At the r²SCAN level, triclinic Be35NbO36 (#1) shows a formation energy of -2.85 eV atom⁻¹.
At the r²SCAN level, cubic FePdSb6 (#201) shows a formation energy of -0.15 eV atom⁻¹.
According to r²SCAN, orthorhombic IrLa4 (#57) (spin-restricted) has a formation energy of -0.40 eV atom⁻¹.
According to r²SCAN, Sc9Al3N2 (P-3m1) has a formation energy of -0.90 eV atom⁻¹.